GGA-PBEsol run on PtGeS2Se (C2/m), P substituting for S (2-fold site), 12.5% P finished: total spin moment per cell = 0.912 μ_B, largest on-site spin moment = 0.687 μ_B
r2SCAN+rVV10 run on corundum-type In2O3 (R-3c), Ir substituting for In, 1 in 12 finished: total spin moment per cell = 0.062 μ_B, largest on-site spin moment = 0.037 μ_B
r2SCAN+D3(BJ) run on dilithium peroxide (LiO) (P4_2/mnm, No. 136), neutral vacancy on the Li sublattice, supercell size: 32 atoms finished: total spin moment per cell = 0.999 μ_B, largest on-site spin moment = 0.303 μ_B
GGA-PBEsol run on CaH12O6Cl2 (P321), N substituting for O (3-fold site), 1 in 12 finished: total spin moment per cell = 1 μ_B
HSE03 run on LaAuOS (Cmme, No. 67), neutral vacancy on the O sublattice, supercell size: 32 atoms (remark: doubtful) finished: total spin moment per cell = 0.000 μ_B
r²SCAN run on ZnIn2MnO6 (R3, No. 146), Pb substitutional on In (site 1 of 2), 1 of 8 replaced finished: total spin moment per cell = 11 μ_B, largest on-site spin moment = 2.661 μ_B
BEEF-vdW run on Zr2TiS6 (P-3m1, No. 164), neutral vacancy on the Zr sublattice, supercell size: 36 atoms (remark: doubtful: the moment doesn't fit the electron count, so bands are partly filled on this k-mesh) finished: total spin moment per cell = 0.669 μ_B, largest on-site spin moment = 0.098 μ_B
r²SCAN run on CsSnFBr2 (P-1, No. 2), neutral vacancy on the Br sublattice (site 1 of 2), supercell size: 30 atoms finished: total spin moment per cell = 1 μ_B, largest on-site spin moment = 0.087 μ_B
MS1 run on AgIn5S4Se4 (P-42m, No. 111), Zn substitutional on In (next to 2 S and 2 Se), 1 of 10 replaced (remark: doubtful: the moment doesn't fit the electron count, so bands are partly filled on this k-mesh) finished: total spin moment per cell = 0.738 μ_B, largest on-site spin moment = 0.085 μ_B
TASK run on In4Ga3BP8 (P2, No. 3), neutral vacancy on the In sublattice (site 2 of 4), supercell size: 32 atoms (remark: doubtful: the moment doesn't fit the electron count, so bands are partly filled on this k-mesh) finished: total spin moment per cell = 1.565 μ_B, largest on-site spin moment = 0.342 μ_B
r2SCAN+rVV10 run on MgCd5Se2Te4 (P3m1, No. 156), Sb substitutional on Te (site 3 of 4), 1 of 12 replaced (remark: doubtful: the moment doesn't fit the electron count, so bands are partly filled on this k-mesh) finished: total spin moment per cell = 0.556 μ_B, largest on-site spin moment = 0.175 μ_B
SCAN+rVV10 run on orthorhombic tungstic oxide (Pbcn, No. 60), Hf substitutional on W, 1 of 8 replaced (remark: doubtful: the k-mesh, or the interpolation on it, may be too coarse) finished: total spin moment per cell = 2 μ_B, largest on-site spin moment = 0.156 μ_B
r2SCAN+rVV10 run on monoclinic FeAsO4 (P21/c), Ni substituting for Fe, 1 in 8 (remark: not the ground state; doubtful: a missing or small moment may come from starting with too little spin, or none) finished: total spin moment per cell = 36 μ_B
WC run on Li3RuO4 (P2/c, No. 13), F substitutional on O (next to 5 Li and 1 Ru), 1 of 16 replaced finished: total spin moment per cell = 1 μ_B, largest on-site spin moment = 1.661 μ_B
r²SCAN run on gadolinium disulfide (GdS2) (P2_1/c, No. 14), As substitutional on S (next to 5 Gd), 1 of 16 replaced (remark: doubtful: the run may have ended in a false, metastable or unconverged electronic or spin state) finished: total spin moment per cell = 56.99 μ_B
vdW-DF-cx run on In8N3As5 (Pmm2, No. 25), neutral vacancy on the In sublattice (site 2 of 5), supercell size: 32 atoms (remark: doubtful: the moment doesn't fit the electron count, so bands are partly filled on this k-mesh) finished: total spin moment per cell = 1.837 μ_B, largest on-site spin moment = 0.646 μ_B
DD-r2SCANH run on RaCuB2O5 (C2, No. 5), Al substitutional on Cu, x_Al = 20% finished: total spin moment per cell = 3 μ_B, largest on-site spin moment = 0.797 μ_B
HSE run on double perovskite Ba2LuIrO6, Pb substitutional on Ir, 1 of 4 replaced finished: total spin moment per cell = 7 μ_B, largest on-site spin moment = 1.362 μ_B
r²SCAN run on RbCdInCl6 (P312, No. 149), neutral Cl self-interstitial, supercell size: 27 atoms finished: total spin moment per cell = 1 μ_B, largest on-site spin moment = 0.623 μ_B
SOGGA11 run on Ga4Al2P3As3 (Pm, No. 6), neutral antisite Al on the As sublattice (site 1 of 3), supercell size: 24 atoms (remark: doubtful) finished: total spin moment per cell = 0.153 μ_B, largest on-site spin moment = 0.014 μ_B
GGA-PBEsol run on Y2CuCo3Ge4 (P-4m2, No. 115), neutral vacancy on the Co sublattice (5-fold site), supercell size: 30 atoms (remark: doubtful) finished: total spin moment per cell = 2.257 μ_B
r²SCAN run on Nb2MoSi2 (P4/mbm, No. 127), Cr substitutional on Mo, 1 of 6 replaced (remark: doubtful) finished: total spin moment per cell = 2.244 μ_B
GGA-PBEsol run on La3NbO7 (Cmcm), Ca substituting for La (4-fold site), 16.7% Ca finished: total spin moment per cell = 1 μ_B, largest on-site spin moment = 0.141 μ_B
r2SCAN+rVV10 run on Mg4SSe3 (Pmn21), As substituting for S, 1 in 8 finished: total spin moment per cell = 1 μ_B, largest on-site spin moment = 0.424 μ_B